First-principles data

chalcopyrite AgGaS2 (I-42d), Al substituting for Ga, 1 in 16 by HSE06 hybrid DFT => calculated largest spacing between adjacent energy levels near the Fermi level 2.283 eV, calculated E_gap (HOMO-LUMO) 2.283 eV; vs measured: undoped AgGaS2 (chalcopyrite, I-42d): band gap 2.69 eV (300 K, direct)
tetragonal AlPt4La2Ge3 (P-4m2, tetragonal), neutral Pt-site vacancy (site 1 of 3), 30-atom simulation cell by HSE06 hybrid DFT => D(E) averaged from about 0.4 eV below to about 0.4 eV above EF 0.408 states/eV per atom
Ca2GeS4 (Fddd) by TM => calculated Eg 2.2 eV
tetragonal Sn2Ir2Ba (I4/mmm, tetragonal), neutral Sn-site vacancy, 25-site supercell, all Δμ = 0 relative to the elemental phases by PET-OMat-S (machine-learned potential) => energy of formation 2.2 eV
tetragonal Pt3Mg5 (I4/mcm, tetragonal), (100) face, d_slab = 10.2 Å by r2SCAN meta-GGA (remark: doubtful) => D(E) averaged from about 0.2 eV below to about 0.2 eV above EF 0.367 states/eV per atom
tetragonal Rh2TaMg (P4/mmm, tetragonal), (110) face, d_slab = 4.3 Å by HSEsol+SOC => D(E) averaged from about 0.2 eV below to about 0.2 eV above EF 0.557 states/eV per atom
CsK2OCl (P4/mbm) by r2SCAN-L => mean atomic volume 29 A^3/atom
monoclinic PtRu6 (C2/m, monoclinic) by HSE06 hybrid DFT => calculated Eg 0.0 eV
orthorhombic NiCo3 (Pmmn, orthorhombic), (100) face, d_slab = 6.0 Å by HSE12s (remark: doubtful: the cells may be in different spin or electronic states, so their differences needn't come from the stated change) => magnetization M 1.8 μB/atom
ZnTe (P42/mnm), (100) surface, 18.5 Å film by vdW-DF2 => conduction band minimum below the vacuum level 4.3 eV; vs measured: ZnTe (zincblende, F-43m): electron affinity 3.53 eV (300 K)
Bi3SbSe6 (P21/m), (010) surface, 8.2 Å film by HSE06 hybrid DFT => calculated lowest direct bandgap 1.980 eV
HfBr2I2 (P2/c), neutral Hf vacancy, 30-atom cell by DSH => calculated largest spacing between adjacent energy levels near the Fermi level 2.636 eV, calculated E_gap (HOMO-LUMO) 2.636 eV
In3Te (R-3m), (11-20) surface, 4.1 Å film by r2SCAN meta-GGA => electron work function 4.1 eV
monoclinic Al4Fe8U (C2/m, monoclinic), neutral Fe-site vacancy (site 1 of 2), 26-site supercell, all Δμ = 0 relative to the elemental phases by DFT-LDA (remark: doubtful: it includes the strain energy of another functional's geometry) => energy of formation 1.9 eV
monoclinic SnCdAsSb (Cm, monoclinic) by HSE06 hybrid DFT => mean atomic volume 32 A^3/atom
tetragonal SnIn2Se (I-42d, tetragonal) by PET-OMat-S+D3(BJ) (machine-learned potential) => single-crystal elastic constant C44 19.57 GPa, polycrystalline Poisson's ratio ν (Hill average) 0.345, vL (polycrystal) 3.262 km/s, polycrystalline shear wave velocity 1.585 km/s, Debye temperature (elastic) 165.1 K
ScVO4 (C2/c), Ru substituting for V, 1 in 4 by r2SCAN meta-GGA => cell parameter a 7.124 angstrom, b-axis lattice constant 10.59 angstrom, c 4.952 angstrom, average distance from the dopant site to its 4 nearest neighbors 1.850 angstrom, volumetric strain based on volume per atom 0.243 %
tetragonal NiIr9Ti2 (P4/mmm, tetragonal), neutral H at an interstitial site, 48-atom simulation cell by HISS => D(E) averaged from about 0.4 eV below to about 0.4 eV above EF 0.528 states/eV per atom
trigonal CrMoC2 (P-3m1, trigonal), Mn incorporated on the Cr sublattice (site 1 of 2), 1 in every 8 substituted by r2SCAN meta-GGA => cell parameter a 5.660 angstrom, c 5.444 angstrom, average distance from the dopant site to its 6 nearest neighbors 2.081 angstrom, volumetric strain based on volume per atom -0.301 %
SrHgSn (P63mc) by DFT (PBEsol) => mean atomic volume 28 A^3/atom
MgY4Te5 (I4/m), (100) surface, 9.6 Å film by HISS (remark: doubtful: it includes the strain energy of another functional's geometry) => surface energy σ 0.5 J m⁻²
orthorhombic PbBa3O4 (Amm2, orthorhombic) by r2SCAN+D3(BJ) => formation enthalpy -2.5 eV/atom
tetragonal Ag8Ni (I4/mmm, tetragonal), Au incorporated on the Ag sublattice (next to 10 Ag and 2 Ni), 1 in every 24 substituted by r2SCAN+SOC (remark: doubtful: it includes the strain energy of another functional's geometry) => ΔE_sub -0.3 eV
monoclinic K2S2O5 (P2_1/m, monoclinic), H incorporated on the O sublattice (site 1 of 3), 1 in every 20 substituted by vdW-DF-C09 => total spin magnetic moment of the cell 1 μ_B, largest local spin magnetic moment μ_spin 0.522 μ_B